Crystal  Space group  Functional  Real part of the relative permittivity at 633 nm  Optical dielectric constant (imaginary part, 633 nm)
MgGa5  Cm  DFT (r2SCAN)  -50  27
MgCoAl5  P4/mmm  DFT (r2SCAN)  -10  35